{"formula": "Al4Ir3Rh", "sg": "I4/mmm, no. 139", "case": "Ge_Al defect, substituted fraction x = 1/16", "xc": "r²SCAN", "lattice constant a [Å]": 4.237, "lattice constant c [Å]": 11.96, "mean distance from the doped site to its 8 nearest neighbours [Å]": 2.582, "change in volume per atom [%]": 0.410}